Simulation summary

Within r²SCAN+rVV10, a full inhibitor layer of octylphosphonic acid (bound by OctPO3H2 + OH* → PC8H17O3* + H* + H2O) on amorphous HfO2 with 6.7 OH per nm² (1.19 nm² cell, 5.0 molecules per nm²) (remark: one patch of a glass that a learned potential made; sensitive to the site; the first product reacted further) is found to have a maximum gap diameter in the layer after loss of its most weakly bound molecule of 0.2 angstrom.